Measurements on PbB4O7 (Pmn21) find a formation enthalpy of -2858 kJ/mol (298 K). According to r²SCAN, PbB4O7 [Pmn21] has an enthalpy of formation of -2.42 eV per atom.
According to r²SCAN, HfMn6Ge6 [P6/mmm] has an enthalpy of formation of -0.26 eV per atom.
At the vdW-DF3-opt2 level, Sb2Se2S [R-3m] shows an enthalpy of formation of -0.28 eV per atom.
At the r2SCAN+rVV10 level, K2Y4Cu4Se9 [C2/m] shows an enthalpy of formation of -1.51 eV per atom.
According to r²SCAN, SrCo2O4 [Pmmn] has an enthalpy of formation of -1.89 eV per atom.
According to r2SCAN+rVV10, CsAg [R-3m] has an enthalpy of formation of 0.07 eV per atom.
At the r2SCANh level, SnIrSe [P21/c] shows an enthalpy of formation of -0.52 eV per atom.
At the r2SCAN+rVV10 level, TaNiSi [Pnma] shows an enthalpy of formation of -0.73 eV per atom.
At the r²SCAN level, Mn5Ga3 [Cmmm] shows an enthalpy of formation of -0.18 eV per atom.
At the HSE06+D3 level, CdGa2SnAs4 [I-42m] shows an enthalpy of formation of -0.26 eV per atom.
According to r²SCAN, HeCu16 [Im-3m] (NM calculation) has an enthalpy of formation of 0.24 eV per atom.
At the r2SCAN+rVV10 level, SrSn3O2F10 [C2/m] shows an enthalpy of formation of -2.92 eV per atom.
Experimentally, LaNi5 (P6/mmm) has a formation enthalpy of -158.9 kJ/mol (298 K). According to r2SCAN+rVV10, CaCu5-type LaNi5 [P6/mmm] has an enthalpy of formation of -0.23 eV per atom.
According to r²SCAN, PrAgSn [P63mc] has an enthalpy of formation of -0.69 eV per atom.
According to r2SCANh, Ga17SbO18(AsO4)6 [P1] has an enthalpy of formation of -1.80 eV per atom.
According to r²SCAN, GdNiGa5 [P4/mmm] has an enthalpy of formation of -0.47 eV per atom.
According to r2SCAN+rVV10, KTlS3 [Cmc21] has an enthalpy of formation of -0.63 eV per atom.
At the r2SCAN+rVV10 level, Rb3TlAu6Se5 [P-62c] shows an enthalpy of formation of -0.54 eV per atom.
At the r²SCAN level, MgCoAl4 [Pmma] shows an enthalpy of formation of -0.23 eV per atom.
At the r²SCAN level, Mn10Sn3Ge3 [P-62m] shows an enthalpy of formation of -0.03 eV per atom.
At the HSE06+D3 level, Cd4Se3S [Pmn21] shows an enthalpy of formation of -0.70 eV per atom.
According to r²SCAN, HfMnSi [Pnma] has an enthalpy of formation of -0.73 eV per atom.
At the r²SCAN level, Ti8C3N4 [C2/m] shows an enthalpy of formation of -1.50 eV per atom.
According to r²SCAN, Sc4V2O9 [P-3c1] has an enthalpy of formation of -3.40 eV per atom.
According to r²SCAN, spinel CuCr2Te4 has an enthalpy of formation of -0.40 eV per atom.
At the r²SCAN level, Zr5C4O [R-3m] shows an enthalpy of formation of -1.39 eV per atom.
According to r²SCAN, TiTa3Nb6 [P21/m] has an enthalpy of formation of 0.02 eV per atom.
At the r²SCAN level, NiZr12Sn3O32 [Fmm2] (NM calculation) shows an enthalpy of formation of -3.14 eV per atom.
According to HSE06+D3, LiHgI3 [Cmc21] has an enthalpy of formation of -0.76 eV per atom.
According to r2SCAN+rVV10, Pb3Te2Se [P-3m1] has an enthalpy of formation of -0.54 eV per atom.
At the r²SCAN level, RhPt [R-3m] shows an enthalpy of formation of 0.00 eV per atom.
According to r²SCAN, CrPd16Si15 [Cm] has an enthalpy of formation of -0.48 eV per atom.